Calculated properties

Within r2SCAN on r2SCAN+rVV10 geometries, a C atom (in CH5O3Si; bonded to 3 H and Si) of the adsorbed product of the step O-SiH2Me* + O3 → O-SiHMe(OOOH)* (earlier: SiH3Me binds at O-H and loses H as H2) on (101) surface of α-cristobalite SiO$_2$ with a single-silanol density of 4.9 nm⁻² (at a coverage of 0.61/nm²) (remark: the product may have lower forms) is found to have a Bader charge of C (ground state) of -0.83 e, a Bader charge of C (with the core hole, counting its charge) of -1.41 e and an adsorbate's gain of Bader electrons with the core hole (which overstates the charge transfer) of 0.08.

Within r2SCAN on r2SCAN+rVV10 geometries, a C atom (in a molecule with no bond to the surface; bonded to H and 2 C; one of 5 alike) of intact adsorbed SiPh(OMe)3 on surface-hydroxylated (0001) α-Al$_2$O$_3$ (areal density of bridging OH = 15.3 nm⁻²) (at a coverage of 0.73/nm²) is found to have a Bader charge of C (ground state) of -0.04 e, a Bader charge of C (with the core hole, counting its charge) of -1.22 e, an adsorbate's gain of Bader electrons with the core hole (which overstates the charge transfer) of 0.08 and a range of the initial-state C 1s shifts over the like atoms (highest less lowest) of 0.09 eV.

A C atom (bonded to 3 H and Al; one of 2 alike) of intact adsorbed AlMe2(OiPr) on 4H-SiC(0001), with one OH on each top Si atom (coverage 1.02 per nm²) was studied in r2SCAN on r2SCAN+rVV10 geometries (remark: an idealized termination), where its Bader charge of C (ground state) equals -0.71 e, its Bader charge of C (with the core hole, counting its charge) equals -1.36 e, its adsorbate's gain of Bader electrons with the core hole (which overstates the charge transfer) equals 0.08 and its range of the initial-state C 1s shifts over the like atoms (highest less lowest) equals 0.07 eV.

A C atom (bonded to O and 2 C, and to Ru of the surface; C-O 1.30 Å, C-C 1.46 to 1.49 Å, C-surface Ru 2.48 Å) of intact adsorbed Ru(acac)3 on adsorbate-free Ru(0001) (at a coverage of 0.63/nm²) was studied in r2SCAN on r2SCAN+rVV10 geometries (remark: partly dissociated, with a bond stretched by over 18%), where its Bader charge of C (ground state) equals 0.66 e, its Bader charge of C (with the core hole, counting its charge) equals -0.47 e and its adsorbate's gain of Bader electrons with the core hole (which overstates the charge transfer) equals 0.93.

A C atom (bonded to H and 2 C, and to 2 W of the surface) of intact adsorbed benzaldehyde on adsorbate-free W(110) (at a coverage of 0.88/nm²) was studied in r2SCAN on r2SCAN+rVV10 geometries, where its Bader charge of C (ground state) equals -0.32 e, its Bader charge of C (with the core hole, counting its charge) equals -1.22 e and its adsorbate's gain of Bader electrons with the core hole (which overstates the charge transfer) equals 0.81.